First-principles data

According to r2SCAN+rVV10 with HSE06 band edges, CuPd (110) deposited on SiO2 (100) (rutile type) has a ΦBn of 2.51 eV.
According to r2SCAN+rVV10 with HSE06 band edges, ScAlN2 (110) [wurtzite (10-10)] with a LaCd (110) overlayer (remark: this method failed a lab check: a barrier's change between two metals on one substrate) has a ΦBn of 1.42 eV and a ΦBp of 2.79 eV.
According to r2SCAN with HSE06 band edges, V on Si(110) has a ΦBn of 0.450 eV and a ΦBp of 0.669 eV. In experiments on V on Si, the Schottky barrier for electrons is 0.7 eV (n-type).
According to r2SCAN+rVV10 with HSE06 band edges, Cu2HgSiTe4 (110) with an Ag (100) overlayer, lattice match 3 (remark: this method failed a lab check: a barrier's change between two metals on one substrate) has a ΦBn of 0.519 eV and a ΦBp of 0.175 eV.
According to r2SCAN+rVV10 with HSE06 band edges, trigonal La2O3 (0001) with a Ta (100) overlayer (remark: this method failed a lab check: a barrier's change between two metals on one substrate) has a ΦBn of 1.05 eV and a ΦBp of 4.22 eV.
At the r2SCAN+rVV10 with HSE06 band edges level, BPO4 (100) with a MoGe2 (100) overlayer (remark: this method failed a lab check: a barrier's change between two metals on one substrate) shows a ΦBn of 2.69 eV and a ΦBp of 6.95 eV.
According to r2SCAN+rVV10 with HSE06 band edges, CaCN2 (11-20) with an Al (100) overlayer, lattice match 4 (remark: this method failed a lab check: a barrier's change between two metals on one substrate) has a ΦBn of 2.16 eV and a ΦBp of 2.69 eV.
At the r2SCAN+rVV10 with HSE06 band edges level, the Ni (111)/ML WS2 contact (remark: this method failed a lab check: a barrier's change between two contacts, against spectra) shows a ΦBn of 0.819 eV and a ΦBp of 1.25 eV.
At the r2SCAN+rVV10 with HSE06 band edges level, CaIn2P2 (0001) with a Pb (111) overlayer (remark: this method failed a lab check: a barrier's change between two metals on one substrate) shows a ΦBn of 1.24 eV and a ΦBp of -0.0962 eV.
According to r2SCAN with HSE06 band edges, Sm/InP (001) (remark: this method failed a lab check: a barrier's change between two contacts on one III–V crystal; this method failed a lab check: a barrier's change between two nitrides or other such compounds on Si or Ge; 4f levels left out) has a ΦBn of -0.245 eV and a ΦBp of 1.58 eV.
According to r2SCAN+rVV10 with HSE06 band edges, Ba3P14 (010) with an Au (100) overlayer (remark: this method failed a lab check: a barrier's change between two metals on one substrate) has a ΦBn of 0.977 eV and a ΦBp of 1.46 eV.
According to r2SCAN+rVV10 with HSE06 band edges, Ag(001) on TiO2-ended SrTiO3(001) (cubic perovskite structure) has a ΦBn of 0.210 eV.
At the r2SCAN+rVV10 with HSE06 band edges level, monolayer MoSi2N4 on graphite (remark: this method failed a lab check: a barrier's change between two contacts, against spectra) shows a ΦBn of 0.953 eV and a ΦBp of 1.42 eV.
According to r2SCAN+rVV10 with HSE06 band edges, Cu3Au (111) deposited on B-type pentoxide-structured Nb2O5 (100) has a ΦBn of 0.356 eV.
According to r2SCAN+rVV10 with HSE06 band edges, SrTiO3 (100) with a Ti8C5 (01-12) overlayer (remark: this method failed a lab check: a barrier's change between two metals on one substrate) has a ΦBn of 0.350 eV and a ΦBp of 2.99 eV.
At the r2SCAN+rVV10 with HSE06 band edges level, the 1T-TaS2/ML GeSe contact (remark: this method failed a lab check: a barrier's change between two contacts, against spectra) shows a ΦBn of 1.74 eV and a ΦBp of 0.127 eV.
According to r2SCAN+rVV10 with HSE06 band edges, Ir (001) deposited on lithiophosphate-structured Li3PO4 (110) has a ΦBn of 4.86 eV.
At the r2SCAN+rVV10 with HSE06 band edges level, tetragonal ZrO2 (101) with a Mo2GaC (0001) overlayer, lattice match 2 (remark: this method failed a lab check: a barrier's change between two metals on one substrate) shows a ΦBn of 1.90 eV and a ΦBp of 3.79 eV.
At the r2SCAN+rVV10 with HSE06 band edges level, MgO (100) with a Cu2GeTe3 (010) overlayer (remark: this method failed a lab check: a barrier's change between two metals on one substrate) shows a ΦBn of 4.62 eV and a ΦBp of 2.08 eV.
At the r2SCAN+rVV10 with HSE06 band edges level, Ca3BN3 (110) with a Hf (10-10) overlayer (remark: this method failed a lab check: a barrier's change between two metals on one substrate) shows a ΦBn of -0.0962 eV and a ΦBp of 1.39 eV.
According to r2SCAN with HSE06 band edges, Lu3Si5/ZnSe (001) (remark: this method failed a lab check: a barrier's change between two contacts on one III–V crystal; this method failed a lab check: a barrier's change between two nitrides or other such compounds on Si or Ge) has a ΦBn of 0.961 eV and a ΦBp of 1.33 eV.
At the r2SCAN+rVV10 with HSE06 band edges level, InSb (100) with a TiN (100) overlayer (remark: this method failed a lab check: a barrier's change between two metals on one substrate) shows a ΦBn of -0.190 eV and a ΦBp of 0.407 eV.
According to r2SCAN+rVV10 with HSE06 band edges, BaAgSb (10-10) with a HfB2 (10-11) overlayer (remark: this method failed a lab check: a barrier's change between two metals on one substrate) has a ΦBn of 0.467 eV and a ΦBp of -0.112 eV.
At the r2SCAN+rVV10 with HSE06 band edges level, PdF4 (100) with a Pd (111) overlayer (remark: this method failed a lab check: a barrier's change between two metals on one substrate) shows a ΦBn of 1.04 eV and a ΦBp of 1.92 eV.